{"formula": "pristine C54 TiSi2(001)", "case": "surface Si atom (bonded to Si and 4 Ti, and to Mo of the adsorbate; level with the adsorbate-free surface's top heavy atom; one of 2 alike) beside reacted MoCl5 (split into Cl3Mo (on Si and Ti) and 2 × Cl (on Ti)), adsorbate coverage of 0.64 per nm²", "xc": "r2SCAN on r2SCAN+rVV10 geometries", "remark": "the thin slab distorts; the surface is metastable, as it has a lower form; may be in another magnetic state; other products may be lower", "Bader charge on Si in the ground state [e]": -0.53, "Q_Bader of Si (final state, incl. core-hole charge) [e]": -1.07, "highest minus lowest initial-state Si 2p3/2 core-level shift (CLS) among like atoms [eV]": 0.07}
{"formula": "4H-silicon carbide", "sg": "P63mc", "case": "calcium atom occupying a silicon lattice site, 4H polytype, charge -2, on the Si site with 4 C at 1.88 to 1.89 Å, atom: Si with 4 C at 1.79 to 1.93 Å, 3.1 Å from the defect", "xc": "r2SCAN", "ground-state Bader charge of Si [e]": 2.74, "defect-induced change in the Bader charge on silicon [e]": 0.01}
{"formula": "dried amorphous SiO2, with strained, exposed Si and 1.4 free OH per nm²", "case": "Si atom (in C2H8NSi; bonded to 2 H and N, and to O of the surface) of reacted SiH3(NMe2) (split into C2H8NSi (on O) and H (on Si)), coverage 0.69 per nm²", "xc": "r2SCAN on r2SCAN+rVV10 geometries", "remark": "one small patch, and a learned potential made the glass; the surface is metastable, as it has a lower form; other products may be lower", "Bader charge on Si in the ground state [e]": 2.90, "Q_Bader of Si (final state, incl. core-hole charge) [e]": 2.55, "change in adsorbate Bader electron population from the ground state to the core-hole state (overestimates electron transfer)": 0.23}
{"formula": "bare Si0.5Ge0.5(100), with buckled dimers (p(2×2))", "case": "surface Si atom (bonded to 3 Ge, and to Br of the adsorbate; 0.5 Å below the adsorbate-free surface's top heavy atom) beside reacted HBr (split into Br (on Si) and H (on Ge)), coverage 0.82 per nm²", "xc": "r2SCAN on r2SCAN+rVV10 geometries", "remark": "one random arrangement of the alloy; other products may be lower", "Bader charge on Si in the ground state [e]": 0.83, "Q_Bader of Si (final state, incl. core-hole charge) [e]": -0.09}